Relaxed structures from a DFT study of interstitial H near the interface of amorphous Al2O3 on amorphous SiO2

They can include metastable forms and reference structures, such as a clean host or a free molecule. Learned potentials proposed many of the starting structures, and made any amorphous part.

A periodic cell (Al52HO148Si35, net moment 1 μB), relaxed in r2SCAN:
236
Lattice="11 0 0 0 11 0 0 0 24.3453" pbc="T T T"
Al 2.389 8.452 0.024
Al 5.358 1.01 0.124
Al 2.485 2.901 0.118
O 2.888 6.329 0.195
Si 7.125 7.401 0.247
O 4.193 8.712 0.343
O 1.024 1.957 0.368
Si 8.9 5.149 0.447
O 4.05 2.139 0.492
Al 6.002 4.793 0.585
O 2.397 10.318 0.591
Al 0.881 0.221 0.761
Al 10.506 2.813 0.879
O 9.435 1.538 1.216
O 7.652 4.345 1.169
O 6.064 6.527 1.172
Al 9.858 7.751 1.212
O 8.104 8.311 1.22
Al 3.856 10.012 1.609
O 5.155 0.198 1.729
O 2.607 3.676 1.75
O 9.541 6.043 1.686
O 1.857 8.015 1.66
Al 2.372 6.339 1.916
O 5.419 4.066 2.053
Al 4.144 2.929 2.171
O 10.892 3.56 2.437
O 0.627 10.871 2.51
Al 8.497 1.29 2.608
O 10.527 8.516 2.583
Al 7.429 9.099 2.794
O 7.511 10.841 2.806
Al 5.416 6.791 2.908
O 5.816 8.475 2.887
Al 1.267 9.191 2.864
Al 7.1 4.11 3.024
O 1.182 5.56 2.953
O 7.061 2.272 3.123
Al 10.28 5.147 3.059
Al 1.512 3.714 3.178
O 3.666 6.474 3.17
O 3.065 9.863 3.168
Al 5.909 0.859 3.272
O 4.367 1.963 3.624
O 8.718 4.404 3.736
Al 0.292 0.86 3.928
O 6.277 5.574 3.907
O 9.599 1.407 4.004
O 1.556 2.059 3.985
O 8.411 8.351 4.039
Al 10.214 7.962 4.301
O 2.799 4.083 4.376
O 10.209 6.228 4.45
O 0.985 8.527 4.485
O 5.527 10.77 4.64
Al 3.841 10.26 4.689
Al 2.987 5.775 4.751
Al 3.111 2.351 4.99
Al 9.129 5.131 5.448
O 0.24 10.862 5.435
Al 9.379 2.372 5.48
O 2.984 0.535 5.585
O 10.692 3.53 5.591
O 3.509 8.785 5.618
Al 6.151 5.898 5.742
Al 7.76 8.14 5.685
O 4.319 5.762 5.861
O 7.917 6.354 5.907
O 6.004 7.734 5.921
Al 1.837 8.326 5.971
O 8.302 3.605 6.138
O 1.898 6.569 6.103
O 7.956 9.937 6.08
O 9.919 8.391 6.157
Al 6.487 10.934 6.176
Al 9.673 10.36 6.428
O 6.54 1.584 6.467
Al 1.586 0.153 6.563
O 9.508 1.15 6.734
O 3.36 3.006 6.681
O 5.981 4.474 6.932
Al 4.699 8.432 6.871
O 10.039 5.556 7.04
Al 6.997 3.07 7.134
O 5.568 9.918 7.213
Al 10.712 3.969 7.297
Al 4.245 4.543 7.264
O 1.643 9.529 7.342
Al 10.001 7.217 7.528
O 1.224 1.407 7.722
O 1.352 4.247 7.795
Al 1.785 5.938 7.814
O 10.03 10.342 8.206
Al 10.489 1.167 8.344
Al 2.391 2.827 8.275
O 3.454 5.854 8.352
O 0.554 7.116 8.438
O 9.978 2.897 8.529
O 3.936 8.733 8.492
O 8.756 7.888 8.616
O 7.124 3.04 8.93
O 4.113 3.58 8.95
Al 2.402 9.406 8.999
Al 5.651 9.638 8.967
Al 7.419 6.742 9.219
Al 8.793 9.574 9.237
O 7.285 10.467 9.181
O 8.567 5.157 9.351
O 5.019 0.192 9.631
O 6.144 8.079 9.734
Al 8.785 3.347 9.792
Al 5.674 3.66 9.777
H 9.292 5.552 9.857
O 1.801 2.736 9.976
O 2.45 10.876 9.967
O 10.895 0.879 10.196
Al 3.61 5.37 10.173
O 1.662 5.5 10.225
Al 0.686 6.966 10.237
Al 6.652 0.775 10.309
O 5.522 5.308 10.361
O 1.862 8.302 10.361
O 8.407 1.486 10.55
Al 1.602 1.23 10.861
O 9.25 9.938 10.868
O 10.117 3.901 11.033
Si 9.597 0.465 11.128
O 5.871 2.442 11.074
O 7.66 6.776 11.075
O 10.222 7.194 11.068
Al 4.055 10.862 11.068
O 3.95 6.908 11.153
Al 5.807 7.077 11.238
Al 1.289 3.963 11.27
O 3.251 4.171 11.645
Si 2.913 8.05 11.659
O 5.942 10.974 11.812
O 3.707 9.38 11.901
O 3.141 1.036 12.031
O 7.801 3.827 11.959
Si 8.943 7.065 12.046
O 0.916 2.25 12.304
Si 9.341 4.25 12.441
Si 6.495 3.028 12.495
O 9.889 0.729 12.685
O 0.878 4.94 12.695
O 1.948 7.416 12.778
O 5.975 7.81 12.834
O 9.205 5.748 12.963
O 8.572 8.228 13.097
O 5.411 4.02 13.181
Si 3.768 4.098 13.196
Si 6.185 0.294 13.385
O 6.92 1.765 13.416
Si 10.707 1.953 13.38
O 9.769 3.242 13.602
Si 1.663 6.005 13.582
Si 3.325 1.167 13.662
Si 7.098 8.455 13.781
O 3.269 2.752 13.975
O 3.135 5.371 13.987
O 6.973 10.078 14.05
O 4.744 0.524 14.075
O 2.232 0.283 14.441
O 0.731 6.429 14.811
O 0.062 1.532 14.883
O 7.076 7.794 15.258
Si 1.14 0.582 15.6
Si 0.005 6.524 16.228
O 0.47 10.248 16.167
O 9.824 5.431 16.446
O 10.337 7.983 16.467
O 1.847 1.357 16.8
Si 6.895 7.874 16.852
O 5.421 7.324 17.241
O 1.155 6.296 17.328
Si 10.742 9.321 17.271
O 7.128 9.443 17.319
O 8.163 1.228 17.587
O 7.823 6.75 17.556
O 1.733 3.757 17.698
Si 8.857 5.533 17.755
O 3.205 8.321 17.923
O 8.187 4.041 17.953
O 9.505 10.062 17.972
Si 1.886 2.225 18.137
Si 8.005 10.628 18.058
Si 1.891 5.249 18.285
O 3.451 5.696 18.285
Si 4.241 7.126 18.294
O 0.697 8.944 18.506
Si 8.016 2.547 18.587
O 3.317 1.992 18.861
O 9.771 6.055 18.995
Si 2.208 8.976 19.009
O 0.764 1.7 19.21
O 6.532 2.3 19.228
O 2.63 10.496 19.253
O 7.344 10.795 19.545
O 1.147 5.234 19.735
O 9.07 2.455 19.842
O 4.75 7.281 19.844
Si 3.35 0.764 19.92
Si 6.359 0.954 20.14
O 4.861 0.381 20.203
Si 10.696 5.739 20.287
O 2.356 8.092 20.355
Si 0.814 1.374 20.817
O 9.764 4.705 21.098
Si 3.694 7.516 21.061
O 2.403 1.196 21.192
Si 9.603 3.135 21.23
O 10.981 0.088 21.31
O 0.001 6.859 21.372
O 0.093 2.593 21.588
O 6.643 1.343 21.652
O 3.404 6.193 21.922
O 4.308 8.644 22.042
O 9.895 8.966 22.163
O 8.58 2.843 22.441
Si 0.012 7.871 22.613
Si 10.103 10.507 22.563
O 8.68 0.239 22.753
Si 7.719 1.528 22.825
O 1.515 8.386 22.91
O 2.493 4.064 23.229
Si 3.441 5.355 23.303
Si 5.07 9.15 23.34
O 5.163 10.721 23.364
O 6.469 8.342 23.496
O 4.97 4.888 23.595
O 8.016 6.218 23.894
O 10.83 10.499 23.991
O 10.515 7.32 24.052
O 6.874 1.767 24.178
O 10.011 4.175 24.247

A periodic cell (Al52HO148Si35, charge +1), relaxed in r2SCAN:
236
Lattice="11 0 0 0 11 0 0 0 24.3453" pbc="T T T"
Al 2.375 8.421 0.025
Al 5.357 1.015 0.116
Al 2.475 2.893 0.121
O 2.873 6.335 0.2
Si 7.112 7.407 0.257
O 1.012 1.954 0.38
O 4.176 8.721 0.361
O 4.045 2.139 0.5
Si 8.898 5.16 0.461
Al 5.998 4.798 0.586
O 2.353 10.313 0.59
Al 0.839 0.218 0.761
Al 10.498 2.816 0.884
O 9.444 1.53 1.235
O 7.648 4.352 1.186
O 6.05 6.533 1.184
Al 9.849 7.758 1.213
O 8.088 8.308 1.244
Al 3.814 10.046 1.582
O 5.147 0.193 1.726
O 9.538 6.049 1.71
O 1.834 8.001 1.669
O 2.599 3.671 1.761
Al 2.362 6.33 1.922
O 5.415 4.077 2.065
Al 4.143 2.93 2.168
O 10.884 3.563 2.449
O 0.606 10.865 2.521
Al 8.489 1.276 2.61
O 10.511 8.511 2.6
Al 7.427 9.08 2.822
O 7.505 10.825 2.824
Al 5.41 6.763 2.911
Al 1.256 9.188 2.859
Al 7.101 4.102 3.018
O 1.184 5.558 2.99
O 5.834 8.432 2.994
O 7.056 2.264 3.124
Al 10.283 5.152 3.076
Al 1.503 3.699 3.184
O 3.66 6.453 3.176
O 3.054 9.863 3.157
Al 5.903 0.85 3.262
O 4.356 1.957 3.623
O 8.715 4.4 3.751
Al 0.27 0.854 3.931
O 6.292 5.568 3.931
O 9.579 1.405 4.023
O 1.53 2.051 4.017
O 8.408 8.338 4.08
Al 10.213 7.958 4.309
O 2.773 4.06 4.4
O 10.211 6.221 4.498
O 0.987 8.526 4.492
O 5.52 10.766 4.639
Al 2.971 5.753 4.744
Al 3.836 10.258 4.669
Al 3.111 2.336 4.989
Al 9.119 5.109 5.449
Al 9.335 2.392 5.475
O 0.223 10.862 5.45
O 2.978 0.52 5.586
O 10.629 3.589 5.593
O 3.531 8.777 5.613
Al 6.15 5.872 5.748
Al 7.759 8.133 5.721
O 4.331 5.685 5.825
O 7.922 6.342 5.962
Al 1.856 8.325 5.964
O 8.246 3.615 6.143
O 1.916 6.572 6.137
O 6.026 7.673 6.141
O 7.946 9.937 6.106
O 9.929 8.399 6.167
Al 6.474 10.949 6.165
O 6.503 1.603 6.442
Al 9.665 10.39 6.417
Al 1.578 0.153 6.566
O 9.486 1.181 6.743
O 3.404 2.979 6.692
Al 4.68 8.481 6.9
O 6.012 4.546 7.071
Al 6.962 3.063 7.156
O 9.967 5.532 7.156
O 5.566 9.95 7.228
Al 10.763 3.962 7.296
Al 4.25 4.539 7.262
O 1.678 9.526 7.347
Al 10.073 7.246 7.514
O 1.208 1.438 7.698
O 1.399 4.26 7.763
Al 1.835 5.953 7.87
H 8.782 5.204 8.238
O 10.051 10.366 8.189
Al 10.481 1.203 8.342
Al 2.413 2.82 8.266
O 3.521 5.886 8.339
O 9.952 2.947 8.526
O 0.577 7.124 8.453
O 3.977 8.743 8.544
O 8.802 7.897 8.604
O 7.086 2.91 8.955
O 4.098 3.603 8.969
Al 2.422 9.418 9.014
Al 5.684 9.613 8.973
O 8.287 5.175 9.094
Al 8.847 9.603 9.233
O 7.303 10.416 9.224
Al 7.652 6.813 9.43
O 5.047 0.177 9.626
O 6.23 7.911 9.594
Al 8.747 3.363 9.809
Al 5.665 3.631 9.784
O 1.813 2.744 9.958
O 2.463 10.9 9.952
O 10.9 0.907 10.179
Al 3.647 5.363 10.152
O 1.702 5.505 10.164
Al 6.667 0.791 10.305
O 5.566 5.293 10.345
Al 0.694 6.959 10.265
O 1.884 8.295 10.354
O 8.42 1.48 10.572
Al 1.61 1.244 10.853
O 9.304 9.937 10.863
O 10.04 3.988 10.97
Si 9.626 0.469 11.137
O 5.843 2.444 11.099
O 3.982 6.903 11.128
O 10.267 7.262 11.137
Al 4.075 10.886 11.065
O 7.727 6.737 11.171
Al 5.824 7.01 11.233
Al 1.357 3.975 11.26
O 3.272 4.184 11.639
Si 2.947 8.051 11.644
O 3.756 9.376 11.849
O 5.956 10.993 11.809
O 7.771 3.862 11.917
O 3.129 1.031 12.032
Si 9.021 7.078 12.138
O 0.917 2.305 12.267
Si 9.321 4.274 12.411
Si 6.485 3.046 12.503
O 0.89 4.991 12.631
O 9.956 0.717 12.685
O 1.992 7.431 12.772
O 6.007 7.84 12.773
O 9.239 5.743 13.023
O 8.594 8.245 13.149
Si 3.772 4.108 13.205
O 5.414 4.05 13.188
Si 6.194 0.313 13.386
O 6.928 1.787 13.418
Si 10.73 1.98 13.366
O 9.746 3.235 13.54
Si 1.664 6.024 13.573
Si 3.323 1.168 13.667
Si 7.093 8.47 13.783
O 3.272 2.757 13.962
O 3.124 5.374 13.985
O 6.98 10.093 14.04
O 4.748 0.534 14.065
O 2.227 0.289 14.443
O 0.713 6.437 14.782
O 0.104 1.604 14.871
O 7.013 7.798 15.244
Si 1.134 0.604 15.604
O 0.416 10.286 16.141
Si 0 6.529 16.216
O 9.821 5.434 16.429
O 10.342 7.992 16.444
O 1.853 1.349 16.811
Si 6.874 7.875 16.85
O 1.16 6.291 17.299
O 5.412 7.314 17.253
Si 10.727 9.334 17.256
O 7.112 9.444 17.307
O 7.821 6.75 17.523
O 8.153 1.225 17.581
O 1.716 3.752 17.698
Si 8.851 5.532 17.739
O 8.185 4.038 17.94
O 3.199 8.32 17.928
O 9.486 10.051 17.973
Si 1.878 2.224 18.149
Si 7.99 10.626 18.056
Si 1.881 5.247 18.276
O 3.441 5.691 18.286
Si 4.229 7.121 18.304
O 0.698 8.961 18.478
Si 8.007 2.546 18.581
O 3.308 2.001 18.877
O 9.759 6.062 18.979
Si 2.201 8.983 19.006
O 0.754 1.69 19.216
O 6.522 2.301 19.222
O 2.625 10.501 19.256
O 7.328 10.796 19.542
O 1.132 5.246 19.722
O 9.057 2.45 19.839
Si 3.341 0.767 19.93
O 4.731 7.277 19.856
Si 6.347 0.959 20.138
O 4.851 0.383 20.213
Si 10.68 5.742 20.274
O 2.335 8.1 20.357
Si 0.804 1.37 20.826
O 9.749 4.706 21.083
Si 3.669 7.515 21.065
O 2.392 1.194 21.203
Si 9.594 3.135 21.222
O 10.974 0.085 21.332
O 10.98 6.857 21.368
O 0.082 2.594 21.588
O 6.629 1.355 21.652
O 3.377 6.19 21.927
O 4.281 8.632 22.062
O 9.87 8.96 22.166
O 8.578 2.847 22.444
Si 10.987 7.863 22.611
Si 10.079 10.499 22.568
O 8.66 0.239 22.752
Si 7.711 1.536 22.818
O 1.489 8.375 22.921
O 2.477 4.065 23.244
Si 3.425 5.355 23.304
Si 5.049 9.152 23.347
O 5.136 10.723 23.368
O 6.454 8.353 23.514
O 4.953 4.892 23.608
O 7.998 6.218 23.912
O 10.783 10.479 24.012
O 10.486 7.306 24.052
O 6.872 1.773 24.181
O 10.004 4.182 24.263

A periodic cell (Al52HO148Si35, charge +1), relaxed in r2SCAN:
236
Lattice="11 0 0 0 11 0 0 0 24.3453" pbc="T T T"
Al 2.382 8.386 0.032
Al 5.356 1.004 0.111
Al 2.492 2.896 0.137
O 2.876 6.332 0.201
Si 7.111 7.389 0.232
O 1.039 1.942 0.366
Si 8.897 5.137 0.422
O 4.184 8.704 0.352
O 4.069 2.153 0.5
Al 5.999 4.784 0.579
O 2.355 10.28 0.587
Al 0.853 0.205 0.734
Al 10.518 2.795 0.85
O 9.443 1.52 1.168
O 7.654 4.332 1.17
O 6.055 6.518 1.171
Al 9.835 7.738 1.209
O 8.077 8.283 1.231
Al 3.816 10.021 1.583
O 5.124 0.195 1.723
O 9.525 6.017 1.676
O 1.852 7.981 1.689
O 2.62 3.663 1.786
Al 2.369 6.301 1.927
O 5.427 4.085 2.079
Al 4.162 2.922 2.18
O 10.9 3.51 2.432
Al 8.496 1.246 2.543
O 0.605 10.867 2.492
O 10.498 8.529 2.57
Al 7.403 9.073 2.804
Al 1.242 9.193 2.84
O 7.488 10.816 2.759
Al 5.423 6.76 2.892
Al 7.112 4.088 3.002
Al 10.315 5.115 3.003
O 1.189 5.507 2.962
O 5.796 8.443 2.957
O 7.078 2.253 3.091
Al 5.921 0.85 3.232
Al 1.514 3.661 3.217
O 3.682 6.413 3.172
O 3.05 9.881 3.16
O 4.398 1.978 3.65
O 8.726 4.316 3.789
Al 0.294 0.858 3.912
O 6.338 5.597 3.931
O 9.578 1.345 3.958
O 1.622 1.99 3.966
O 8.376 8.361 4.07
O 10.155 6.261 4.316
Al 10.184 7.992 4.292
O 2.781 4.042 4.463
O 0.956 8.556 4.481
O 5.545 10.811 4.636
Al 3.861 10.289 4.652
Al 3.034 5.737 4.753
Al 3.145 2.334 5.026
Al 9.363 2.37 5.385
Al 9.165 5.207 5.359
O 0.239 10.848 5.428
O 10.799 3.362 5.464
O 3.02 0.535 5.625
O 3.56 8.798 5.584
Al 6.184 5.94 5.745
Al 7.856 8.203 5.775
O 4.372 5.742 5.866
Al 1.881 8.301 5.908
O 7.978 6.365 6.003
O 1.901 6.554 5.982
Al 6.518 0.053 6.144
O 7.951 10.021 6.065
O 6.098 7.736 6.174
O 9.813 8.35 6.173
O 8.528 3.699 6.324
O 6.639 1.724 6.395
Al 9.673 10.365 6.403
Al 1.596 0.077 6.536
O 9.497 1.174 6.688
O 3.441 3.014 6.844
O 10.32 5.569 6.769
Al 4.738 8.582 6.867
O 6.076 4.585 7.021
Al 10.616 3.881 7.135
Al 7.089 3.158 7.165
O 5.569 10.088 7.205
O 1.679 9.456 7.318
Al 4.275 4.63 7.358
Al 1.521 5.885 7.611
Al 9.76 7.031 7.613
O 1.206 1.329 7.685
O 1.237 4.164 7.729
H 8.225 5.206 7.996
Al 2.208 2.764 8.165
O 10.039 10.381 8.183
Al 10.487 1.14 8.282
O 3.19 5.867 8.261
O 10.041 2.869 8.525
O 0.381 7.029 8.468
O 8.591 8.117 8.504
O 4.028 8.793 8.487
O 8.658 5.732 8.674
O 7.341 3.241 8.96
Al 2.444 9.344 8.981
Al 5.679 9.777 8.96
O 4.42 4.026 9.162
Al 8.751 9.713 9.211
O 7.279 10.676 9.19
Al 7.556 6.936 9.453
O 4.996 0.284 9.679
O 6.229 8.217 9.722
Al 8.925 3.129 9.839
O 1.953 2.707 9.925
Al 6.003 3.993 9.887
Al 3.414 5.315 10.034
O 2.426 10.801 9.967
O 6.292 5.69 10.145
O 10.89 0.91 10.178
Al 0.676 6.918 10.225
O 1.599 5.411 10.271
O 2.004 8.129 10.252
Al 6.603 0.882 10.402
O 8.432 1.536 10.654
Al 1.62 1.204 10.812
O 9.218 9.983 10.861
O 9.821 4.095 10.985
O 4.108 6.722 11.038
O 6.005 2.631 11.101
O 7.958 7.123 11.144
Al 4.036 10.819 11.078
Si 9.635 0.474 11.168
Al 5.941 7.208 11.244
O 10.499 7.469 11.303
Al 1.435 3.935 11.352
Si 3.05 7.889 11.546
O 3.265 4.161 11.697
O 3.881 9.217 11.716
O 5.902 0.062 11.864
O 3.063 0.919 12.067
O 0.896 2.325 12.189
Si 9.178 7.287 12.191
O 7.652 4.106 12.321
Si 9.248 4.41 12.49
Si 6.465 3.098 12.648
O 9.981 0.745 12.706
O 0.887 4.921 12.718
O 2.128 7.332 12.727
O 6.095 7.851 12.854
O 9.336 5.902 13.029
Si 10.737 2.045 13.349
O 5.302 3.976 13.326
Si 3.684 4.058 13.285
O 8.701 8.379 13.28
Si 6.153 0.329 13.452
O 6.899 1.79 13.489
O 9.77 3.304 13.523
Si 1.659 6.009 13.599
Si 3.255 1.102 13.701
Si 7.173 8.511 13.858
O 3.132 2.688 13.975
O 4.698 0.527 14.118
O 3.07 5.314 14.097
O 6.957 10.126 14.102
O 2.173 0.202 14.47
O 0.155 1.687 14.845
O 0.704 6.541 14.765
O 7.08 7.823 15.308
Si 1.089 0.617 15.61
Si 10.986 6.565 16.204
O 0.274 10.363 16.159
O 9.804 5.467 16.41
O 10.319 8.017 16.472
O 1.852 1.33 16.811
Si 6.882 7.876 16.903
O 1.146 6.289 17.281
O 5.412 7.298 17.253
Si 10.687 9.36 17.286
O 7.084 9.444 17.381
O 8.148 1.212 17.614
O 7.817 6.748 17.587
O 1.693 3.746 17.672
Si 8.858 5.532 17.742
O 8.205 4.03 17.934
O 3.196 8.304 17.916
Si 1.866 2.224 18.138
O 9.456 10.024 18.067
Si 7.97 10.624 18.118
Si 1.87 5.241 18.252
O 3.433 5.675 18.258
Si 4.222 7.102 18.292
O 0.714 8.997 18.46
Si 8.007 2.549 18.594
O 3.292 2.017 18.878
O 9.782 6.038 18.979
Si 2.213 8.99 18.991
O 0.738 1.691 19.201
O 6.519 2.325 19.235
O 2.662 10.502 19.229
O 7.313 10.822 19.601
O 1.147 5.238 19.713
O 4.715 7.254 19.848
Si 3.334 0.778 19.925
O 9.049 2.455 19.859
O 4.841 0.423 20.242
Si 6.335 0.998 20.17
Si 10.697 5.729 20.277
O 2.332 8.112 20.349
Si 0.784 1.358 20.807
O 9.766 4.702 21.099
Si 3.659 7.512 21.057
O 2.368 1.175 21.193
Si 9.596 3.133 21.239
O 10.938 0.073 21.28
O 10.998 6.85 21.364
O 0.081 2.578 21.594
O 6.608 1.412 21.682
O 3.367 6.19 21.927
O 4.281 8.628 22.049
O 9.87 8.946 22.157
O 8.59 2.843 22.47
Si 10.068 10.494 22.536
Si 10.99 7.856 22.608
O 8.64 0.222 22.723
Si 7.714 1.533 22.835
O 1.492 8.359 22.929
O 2.473 4.064 23.256
Si 3.424 5.352 23.3
Si 5.049 9.141 23.336
O 5.142 10.712 23.364
O 6.452 8.336 23.492
O 4.951 4.885 23.605
O 7.987 6.193 23.882
O 10.477 7.298 24.046
O 10.797 10.502 23.963
O 6.884 1.749 24.208
O 10.023 4.172 24.245

A periodic cell (Al52HO148Si35, charge -1), relaxed in r2SCAN:
236
Lattice="11 0 0 0 11 0 0 0 24.3453" pbc="T T T"
Al 5.357 0.988 0.144
Al 2.347 8.436 0.07
Al 2.478 2.877 0.158
O 2.862 6.317 0.232
Si 7.096 7.391 0.281
O 1.013 1.93 0.363
Si 8.852 5.118 0.43
O 4.153 8.712 0.373
O 4.073 2.15 0.504
Al 5.951 4.797 0.607
O 2.34 10.301 0.621
Al 0.817 0.206 0.8
Al 10.485 2.773 0.863
O 7.601 4.319 1.15
O 9.448 1.466 1.196
O 6.03 6.516 1.197
Al 9.82 7.716 1.262
O 8.068 8.274 1.276
Al 3.801 10.017 1.634
O 5.117 0.182 1.743
O 9.504 5.99 1.668
O 1.825 7.994 1.707
O 2.599 3.622 1.796
Al 2.345 6.317 1.961
O 5.376 4.111 2.1
Al 4.149 2.91 2.2
O 10.871 3.484 2.426
O 0.57 10.856 2.549
Al 8.478 1.225 2.577
O 10.488 8.491 2.627
O 7.477 10.789 2.807
O 1.132 5.494 2.906
Al 7.386 9.046 2.878
Al 1.216 9.178 2.909
O 7.034 2.242 2.985
Al 7.089 4.075 3.019
Al 10.257 5.079 3.024
Al 5.408 6.726 2.957
O 5.779 8.409 2.962
Al 1.48 3.662 3.214
O 3.651 6.41 3.21
O 3.017 9.85 3.189
Al 5.905 0.843 3.29
O 4.386 1.965 3.658
O 8.701 4.309 3.741
Al 0.246 0.878 3.971
O 9.52 1.326 4.012
O 1.592 1.991 3.963
O 6.345 5.563 3.962
O 8.361 8.3 4.113
O 10.141 6.197 4.352
Al 10.182 7.928 4.36
O 2.717 4.052 4.46
O 0.959 8.517 4.536
O 5.494 10.699 4.597
Al 3.812 10.227 4.703
Al 3.038 5.725 4.821
Al 3.125 2.312 5.021
O 10.68 3.334 5.422
Al 9.158 5.093 5.43
Al 9.204 2.322 5.472
O 0.218 10.879 5.483
O 2.97 0.498 5.609
O 3.545 8.732 5.617
O 4.434 5.62 5.829
Al 6.243 5.859 5.829
Al 7.903 8.133 5.846
O 6.835 1.61 5.877
Al 1.853 8.293 5.998
O 8.005 6.315 6.052
O 1.991 6.551 6.113
O 8.002 9.961 6.094
Al 6.534 10.936 6.067
O 8.306 3.653 6.228
O 6.108 7.664 6.214
O 9.859 8.281 6.19
Al 9.693 10.416 6.478
Al 1.571 0.144 6.615
O 3.549 2.911 6.707
O 9.468 1.214 6.809
O 10.35 5.481 6.769
Al 4.728 8.5 6.896
Al 6.922 2.907 7.036
Al 10.956 3.887 7.046
O 6.075 4.49 7.148
O 5.568 10.022 7.162
Al 4.29 4.539 7.311
O 1.7 9.507 7.354
O 1.554 4.212 7.648
Al 9.873 6.938 7.635
O 1.241 1.474 7.7
Al 1.819 5.931 7.854
O 10.159 10.454 8.208
Al 2.508 2.808 8.297
O 3.527 5.937 8.302
Al 10.491 1.311 8.384
O 10.128 3.122 8.448
O 0.517 7.054 8.437
O 8.748 8.164 8.473
O 4.022 8.768 8.52
O 6.521 2.289 8.628
O 8.918 5.791 8.83
Al 5.713 9.669 8.944
O 4.109 3.694 9.014
Al 2.458 9.416 9.018
O 7.302 10.496 9.115
Al 8.877 9.759 9.202
Al 7.793 7.027 9.409
Al 9.18 4.175 9.511
O 4.982 0.173 9.559
Al 5.879 3.656 9.649
O 6.274 7.976 9.604
H 7.637 3.939 9.749
O 2.411 10.897 9.943
Al 6.636 0.994 10.041
O 1.848 2.751 9.963
Al 3.717 5.319 10.1
O 1.718 5.48 10.129
O 10.844 1.015 10.203
Al 0.704 6.945 10.22
O 5.618 5.328 10.263
O 1.926 8.253 10.319
O 8.31 1.404 10.625
Al 1.577 1.247 10.836
O 9.35 9.958 10.847
O 10.073 4.208 11.031
Al 4.107 10.907 11.048
Si 9.541 0.52 11.142
O 5.926 2.591 11.077
O 7.814 6.75 11.139
O 4.012 6.873 11.1
Al 5.864 6.977 11.155
O 10.342 7.349 11.159
Al 1.43 4.001 11.275
Si 2.995 8.033 11.606
O 5.871 0.09 11.73
O 3.293 4.199 11.661
O 3.777 9.374 11.796
O 3.101 1.021 12.017
Si 9.083 7.145 12.131
O 0.933 2.339 12.255
O 7.756 4.048 12.291
Si 6.51 3.089 12.528
Si 9.323 4.377 12.49
O 0.97 5.03 12.643
O 9.945 0.771 12.689
O 6.022 7.79 12.721
O 2.081 7.466 12.801
O 9.36 5.868 13.081
O 8.591 8.309 13.127
Si 3.767 4.098 13.227
Si 6.158 0.346 13.294
Si 10.744 2.019 13.344
O 5.381 4.003 13.269
O 6.92 1.786 13.412
Si 3.307 1.173 13.639
O 9.864 3.333 13.569
Si 1.735 6.06 13.576
Si 7.071 8.486 13.714
O 4.733 0.559 14.048
O 3.2 2.753 13.968
O 3.161 5.377 14.036
O 6.91 10.097 13.957
O 2.232 0.271 14.437
O 0.779 6.479 14.797
O 0.108 1.609 14.857
O 6.98 7.826 15.202
Si 1.135 0.609 15.571
O 0.426 10.291 16.14
Si 0.03 6.544 16.198
O 9.863 5.435 16.431
O 10.345 7.995 16.446
O 1.841 1.35 16.8
Si 6.875 7.88 16.799
Si 10.736 9.341 17.243
O 1.163 6.32 17.32
O 5.426 7.323 17.277
O 7.125 9.446 17.277
O 7.832 6.752 17.466
O 8.157 1.231 17.555
O 1.723 3.768 17.689
Si 8.869 5.548 17.717
O 8.204 4.05 17.933
O 3.213 8.334 17.949
O 9.494 10.059 17.964
Si 7.996 10.628 18.02
Si 1.879 2.234 18.121
Si 1.879 5.26 18.276
O 3.441 5.7 18.299
Si 4.238 7.128 18.318
O 0.7 8.967 18.476
Si 8.018 2.55 18.555
O 3.312 2.004 18.845
O 9.746 6.09 18.981
Si 2.197 8.986 19.015
O 0.764 1.717 19.206
O 6.536 2.307 19.207
O 2.61 10.507 19.274
O 7.329 10.794 19.505
O 1.117 5.245 19.719
O 9.068 2.433 19.812
Si 3.343 0.782 19.91
O 4.719 7.267 19.879
Si 6.354 0.955 20.109
O 4.854 0.387 20.168
Si 10.665 5.744 20.274
O 2.325 8.099 20.366
Si 0.818 1.391 20.813
O 9.72 4.694 21.05
Si 3.651 7.506 21.087
O 2.41 1.234 21.186
Si 9.581 3.124 21.202
O 0.008 0.09 21.304
O 10.973 6.819 21.406
O 6.629 1.316 21.629
O 0.072 2.599 21.578
O 3.347 6.181 21.945
O 4.28 8.62 22.073
O 9.91 8.963 22.125
O 8.548 2.831 22.405
Si 10.115 10.499 22.544
Si 10.989 7.856 22.632
O 8.689 0.231 22.704
Si 7.709 1.503 22.797
O 1.5 8.342 22.939
O 2.46 4.05 23.274
Si 3.399 5.349 23.332
Si 5.031 9.142 23.372
O 5.12 10.713 23.372
O 6.438 8.347 23.541
O 4.934 4.888 23.605
O 7.972 6.21 23.897
O 10.82 10.482 23.977
O 10.459 7.347 24.073
O 6.879 1.717 24.16
O 9.957 4.132 24.236
